First-principles data

* Na2ZrO3 [C2/c]: r²SCAN+rVV10 electron effective mass 1.41 m_e
* tetragonal As3Be4Pb [P4/mmm]: phonons alone in PBEsol, at 300 K mean free path of electrons at 300 K 4.3 nm
* hexagonal AsHLaLi [P-6m2]: r²SCAN calculated band gap 1.68 eV
* LiLa6Al3Se14 [P3]: r²SCAN density 5.40 g/cm³, energy above competing phases -2 meV/atom, cohesive energy 4.88 eV/atom
* hexagonal Hf3Nb2Si3 [P63/mcm]: r²SCAN volume 17.4 Å³/atom
* tetragonal F5LiTl4 [I4/m]: r²SCAN static dielectric constant 22.9
* monoclinic FeNiSb4 [P2/m]: r²SCAN root-mean-square Fermi velocity 5.82 10⁵ m/s
* rhombohedral B2CaO6Sn [R-3]: HSE calculated least direct gap 6.31 eV
* ZnGaPS [Pmn21]: r²SCAN electron effective mass 0.18 m_e
* chalcopyrite magnesium silicon arsenide: r²SCAN+rVV10 density 3.62 g/cm³, energy above competing phases -21 meV/atom, cohesive energy 3.60 eV/atom
* Lu3ScS2Br4 [P3m1]: r²SCAN+rVV10 width of the hyperbolic range of photon energy 1.31 eV, chroma C* 18, lightness L* 64, redness a* 12, yellowness b* 13, least plasma energy over polarisations 0.19 eV
* tetragonal yttrium diselenide (YSe2) [P4/nmm]: r²SCAN+rVV10 volume 22.7 Å³/atom
* LiH2PO4 [Pna21]: r²SCAN, of the electrons alone, at long wavelengths refractive index 1.496, birefringence 0.017
* LiYRuH6 [F-43m]: r²SCAN magnetic moment 0.00 μB/atom
* monoclinic Ca3Cu2NaO6 [Cm], wavelength: 800, thickness: 10: GGA-PBEsol yellowness b* 9, chroma C* 9, share of sunlight that a flat surface absorbs 70 %, transmittance of daylight through a film 10 nm thick 81 %, width of the hyperbolic range of photon energy 1.47 eV, contrast of the reflectance between polarisations at 800 nm 59 points
* tetragonal Ga2ZnZr [P4/mmm]: r²SCAN resistivity at 300 K of a square wire 8 nm wide in r2SCAN 25.7 μΩ cm
* irarsite (IrAsS) [P213], start: r²SCAN: GW (G0W0 from r²SCAN) calculated band gap 2.25 eV
* AgAu2 [I4/mmm]: r²SCAN formation energy -0.05 eV/atom
* Tl3TmU5O18 [P-1], temperature: 300: r²SCAN lattice thermal conductivity in its best direction at 300 K by the Boltzmann equation in r2SCAN 3.48 W/(m K), mean lattice thermal conductivity with one isotope of each element at 300 K by the Boltzmann equation in r2SCAN 3.05 W/(m K), share of the heat-carrying phonons' scattering that is by four-phonon collisions at 300 K by the Boltzmann equation in r2SCAN 10 %, free path beyond which half of the heat is carried at 300 K by the Boltzmann equation in r2SCAN 9.4 nm
* tetragonal TeZr3 [I-4]: r²SCAN+rVV10 formation energy -0.60 eV/atom
* monoclinic BaBeS2 [C2/c]: r²SCAN formation energy -1.78 eV/atom
* tetragonal Pd2ReTa2 [I4/mmm]: r²SCAN density 15.89 g/cm³, energy above competing phases 40 meV/atom, cohesive energy 6.77 eV/atom, states at Fermi level 0.53 per eV per atom
* tetragonal O6PbSc2Zr2 [I4/mmm]: r²SCAN formation energy -3.22 eV/atom
* cubic CsNa2P [Fm-3m]: r²SCAN+rVV10 formation energy -0.32 eV/atom